First-principles data

We ran r2SCAN+rVV10 on Ba3O2Br (space group P21/m) and found that its average net Bader charge per Ba atom is 1.26 e, its average net Bader charge per O atom is -1.46 e and its average net Bader charge per Br atom is -0.86 e.